DFT results

| Formula | Space group | System | Method | Remark | Result |
|---|---|---|---|---|---|
| monoclinic Hf0.5Zr0.5O2, space group P21/c, doped with dysprosium (18.8% of cation sites) and containing 4.69% compensating oxygen vacancies | - | fully relaxed Hf13Zr13Dy6O61 supercell, one special quasi-random structure | r2SCAN+rVV10 | - | density 7.932 g/cm³; effective polar phonon frequency 334 cm-1 |
| wurtzite GaN | P63mc | Ni on Ga's site, neutral, 3 unpaired electrons, 1e20 defects/cm³, averaged over directions | PBEsol (partly with r2SCAN force constants) + T-matrix and Boltzmann transport | the same calculation in r2SCAN missed its lab check; leaves out scattering by the defect's spin or reorientation | lattice thermal conductivity at 300 K (free paths limited by boundaries to 20 nm) 19.3 W/(m K); lattice thermal conductivity at 300 K (free paths limited by boundaries to 100 nm) 51.6 W/(m K); lattice thermal conductivity at 300 K (free paths limited by boundaries to 1000 nm) 117 W/(m K) |
| amorphous phase of In-Ga-Zn-O with 2:2:1 cation stoichiometry | - | O atom (bonded to 1 In, 1 Ga and 2 Zn at 1.89 to 2.39 Å), no defects, quench #4 | r2SCAN with semicore states | such values missed their lab check; a learned potential made the glass | quadrupole coupling C_Q of ¹⁷O -2.35 MHz |
| gas-phase reaction TaI5 + HF → TaFI4 + HI | - | - | PBE0-D3(BJ) | - | magnitude of the transition state's imaginary frequency 771 cm-1; F-H distance in the transition state (breaking bond) 1.248 Å; Ta-I distance in the transition state (breaking bond) 3.088 Å; I-H distance in the transition state (forming bond) 1.817 Å; Ta-F distance in the transition state (forming bond) 2.059 Å |
| Mn–Ta pair (neutral atoms, isolated) | - | lowest-energy state found, ratio of the interatomic potential to the unscreened nuclear repulsion | scalar-relativistic r2SCAN | not checked against measurements | screening function (0.7 Å apart) 0.0176; screening function (0.8 Å apart) 0.0111; screening function (0.9 Å apart) 0.00706 |
| bromellite (BeO) | - | As on the O site, defect charge of -1 | r2SCAN | - | distance from As to Be (the 3 nearest Be) 1.96 Å; stretching force constant between As and Be (the 3 nearest Be) 15.0 eV/Å²; distance from As to Be (the 4th nearest Be) 1.98 Å; stretching force constant between As and Be (the 4th nearest Be) 13.4 eV/Å² |
| amorphous GaZnO_x (Ga/Zn = 2/1) | - | H atom (neighbours Zn at 1.79 Å (which has 4 O), Zn at 1.93 Å (4 O); nearest O at 2.31 and 2.39 Å) with the most spin in its sphere at interstitial H (charge 0; as H on metal; nearest metals Zn at 1.8 Å, Zn at 1.9 Å, Zn at 2.8 Å, Zn at 3.1 Å and Ga at 3.3 Å) | r2SCAN | a learned potential made the glass; this form is never the stable one in HSE06 | net s spin on the atom (in its PAW sphere) 0.245 electrons |
| alpha-Al2O3 | No. 167 | Sn on the Al site, q = -1, defect density 1×10²⁰ cm⁻³, without phonon-carrier scattering, orientational average | r2SCAN + T-matrix and Boltzmann transport | this method missed its lab check on dopants that give free carriers; the defect's scattering is probably a little low; may not be converged in the phonon mesh | lattice thermal conductivity at 200 K 41.4 W/(m K); lattice thermal conductivity at 400 K 20.1 W/(m K); lattice thermal conductivity at 600 K 14.1 W/(m K) |